ordered Cu2HgSiTe2.5S1.5 in P1
functional: DFT-HSE06
mean atomic volume: 25 Å3/atom

Au3In5Sn, thin film exposing the (010) face, ~14 Å slab cut parallel to {110} of the cubic parent structure, with Al occupying the outermost In sites
functional: DFT-HSE06
calculated band gap: 0.0 eV

Sc3SnO in P4/mbm, (100) face, slab thickness = 6.2 Å
functional: optB86b-vdW
E_vac − E_F: 2.9 eV

Au5In2 in C2/c, (001) surface, 3.8 Å film
functional: AM05
E_vac − E_F: 3.7 eV

HgZnSSe in Pm, (010) surface, 18.1 Å film
functional: DFT-r2SCAN
calculated band gap: 1.1 eV

Co2AgAl in P-6m2, (11-20) face, slab thickness = 4.0 Å
functional: HISS
remark: doubtful
spin polarization around the Fermi energy: 38.79 %

BaBiS2F in P4/nmm, (100) face, slab thickness = 4.2 Å
functional: DFT-r2SCAN
surface energy: 0.3 J/m2

La5GaSe4 in I4/m, (100) face, slab thickness = 9.6 Å
functional: HISS
E_vac − E_F: 2.5 eV

Y8C2BiSb3 in Amm2
functional: DFT-r2SCAN
heat of formation: -1.0 eV per atom

SrAgAl2Si in Imm2, (100) face, slab thickness = 8.4 Å
functional: DFT-HSE06
remark: doubtful: it includes the strain energy of another functional's geometry
surface energy: 1.0 J/m2

SiGe in P-6m2, (0001) surface, 12.9 Å film, hydrogen-capped
functional: DFT (LDA)
calculated minimum direct band gap: 0.674 eV

AgRa2ReS4O2 in I4/mmm
functional: SCAN
remark: doubtful: it includes the strain energy of another functional's geometry
heat of formation: -1.3 eV per atom

Ba2CaPt7B2 in C2/m
functional: r2SCAN-L
average DOS within approximately ±0.4 eV of the Fermi level: 0.241 states/eV per atom

VRu2Zn in Immm
functional: HSE03
mean atomic volume: 13 Å3/atom

Fe12B5Si in Immm, neutral Si-on-Fe antisite defect (Si_Fe) (14-fold site), relative to the pure elements, supercell of 36 atoms
functional: DFT (LDA)
remark: doubtful: it includes the strain energy of another functional's geometry
E_f: 1.0 eV

ordered Mg0.5Hg0.5S in I-42d, Br substitutional on S (Br_S), site fraction 1/16
functional: r2SCAN+rVV10
substitution energy E_sub: 0.6 eV

Ru5Pt3Al8 in Pm-3m
functional: PET-OMat-S (machine-learned potential)
bulk modulus B_0: 196 GPa

TiNbMo2N4 in P-6m2
functional: BEEF-vdW
average DOS within approximately ±0.2 eV of the Fermi level: 0.426 states/eV per atom

LaCu2InGe in P4/nmm, (100) face, slab thickness = 8.5 Å
functional: GAM
remark: doubtful: it includes the strain energy of another functional's geometry
surface energy: 1.0 J/m2

Hf4FeGa in P4/mcc, Sn substitutional on Ga (Sn_Ga), site fraction 1/4
functional: DFT-PBEsol
substitution energy E_sub: 0.1 eV

ScZrFeSi2 in C2/m
functional: HSE12s
average DOS within approximately ±0.4 eV of the Fermi level: 0.446 states/eV per atom

Sc2Ga2Al in P4/mbm
functional: DFT-HSE06
average DOS within approximately ±0.4 eV of the Fermi level: 0.380 states/eV per atom

GeS2 in Fdd2, (100) face, slab thickness = 6.4 Å
functional: DFT-HSE06
calculated band gap: 2.3 eV
lab value: bulk GeS2 (amorphous): optical gap 3.07 eV

L10 NiPt in P4/mmm, Zn substituting for Ni, 1 in 16
functional: DFT-PBEsol
substitution energy E_sub: -0.8 eV

Mg6LaSc in P4/mmm, neutral Sc-on-La antisite defect (Sc_La), relative to the pure elements, supercell of 32 atoms
functional: MACE-MPA-0 (machine-learned potential)
E_f: 0.5 eV

CrMnIrSi in F-43m
functional: SevenNet-0 (machine-learned potential)
lowest zone-center optical phonon frequency (negative if imaginary): 116.9 cm-1

ScHf3Zr2 in P-62m
functional: DFT-PBEsol
average DOS within approximately ±0.4 eV of the Fermi level: 0.893 states/eV per atom

RhCoCu2Al6 in P3m1, Hg substitutional on Al (Hg_Al) (next to 6 Al, 1 Co, 1 Cu and 3 Rh), site fraction 1/18
functional: DFT-r2SCAN
substitution energy E_sub: 1.9 eV

ordered Hf0.2Zr0.8C in C2/m, neutral C monovacancy (V_C) (site 1 of 3), periodic cell with 30 atoms
functional: DFT-HSE06
average DOS within approximately ±0.4 eV of the Fermi level: 0.110 states/eV per atom

SrSnS2F in P4/nmm, (100) face, slab thickness = 5.8 Å
functional: DFT-PBEsol
E_vac − E_F: 4.9 eV

CrFeCoGa in F-43m
functional: DFT-PBEsol
heat of formation: -0.1 eV per atom

ordered In0.75Al0.25As0.5Sb0.5 in P3m1, (11-20) face, slab thickness = 4.4 Å
functional: HISS+SOC
IP: 5.7 eV